Computed values

formula & symmetry & case & method & remark & Rh–C interatomic distance (4 closest C neighbours) [Å] & longitudinal force constant Φ$_{L}$(Rh–C) for the 4 C atoms nearest to Rh [eV/Å²] \\
\hline
C & Fd-3m & Rh on C's site, charge +1 & DFT-PBEsol & from a small supercell, whose images affect the defect strongly & 1.82 & 29.3 \\